Simulation summary

PBEsol gives hexagonal Au<sub>3</sub>Cu (#194) a formation enthalpy of -0.02 eV atom⁻¹. Experiment gives Au3Cu (phase not stated) a formation enthalpy of -16.1 kJ/mol (298 K).